Calculated properties

- amorphous Al₂O₃ with 7.2×10¹⁴ OH/cm², reaction OH* + FC6H4NH2 → C6H5FN* + H2O, 1.11 nm² supercell, gas pressure 10 Pa: transition-state theory on rev-vdW-DF2//r2SCAN+rVV10 (remark: not checked against measurements; one patch of a glass that a learned potential made; the slab has a lower form) Arrhenius activation energy of desorption of the gaseous product (250 °C) 0.34 eV, log10 of the rate constant of desorption of the gaseous product in s⁻¹ (250 °C) 12.2
- methylated amorphous SiO2 (a model of SiOCH), with 2.8 Si-CH3 and 1.4 OH per nm², reaction Co(CO)3(NO) → Co(CO)2(NO)* + CO, 1.45 nm² cell, gas at 10 Pa: transition-state theory on ωB97M-V//r2SCAN+rVV10 (remark: not checked against measurements; its electronic state is in doubt; one patch of a glass that a learned potential made; the slab may have a lower form) Arrhenius activation energy of desorption of the gaseous product (250 °C) 0.26 eV, log10 of the rate constant of desorption of the gaseous product in s⁻¹ (250 °C) 12.2
- β-Si3N4(0001) with 6.0 OH and 6.0 NH per nm², reaction [C4H12NSi]* + Ru(tmm)(CO)3 → [C4H12NSi]Ru(tmm)(CO)2* + CO (Ru(tmm)(CO)3 = tricarbonyl(trimethylenemethane)ruthenium) at a full inhibitor layer of bis(dimethylamino)dimethylsilane (bound by SiMe2(NMe2)2 + H* → SiC4H12N* + C2H7N; 2.0 per nm²), 1.50 nm² cell, gas at 10 Pa: transition-state theory on optB88-vdW//r2SCAN+rVV10 (remark: not checked against measurements; the slab has a lower form; with estimated vibrations) Arrhenius activation energy of desorption of the gaseous product (250 °C) 0.18 eV, log10 of the rate constant of desorption of the gaseous product in s⁻¹ (250 °C) 12.4
- amorphous HfO2 with 6.7 OH per nm², reaction O-H* + Ru(EtCp)2 → O-Ru(EtCp)* + EtCpH (Ru(EtCp)2 = bis(ethylcyclopentadienyl)ruthenium) at a full inhibitor layer of aniline (bound by aniline + OH* → C6H6N* + H2O; 4.2 per nm²), less one molecule per cell,, 1.19 nm² cell, gas at 10 Pa: transition-state theory on optB88-vdW//r2SCAN+rVV10 (remark: not checked against measurements; one patch of a glass that a learned potential made; with estimated vibrations) Arrhenius activation energy of desorption of the gaseous product (250 °C) 0.82 eV, log10 of the rate constant of desorption of the gaseous product in s⁻¹ (250 °C) 10.8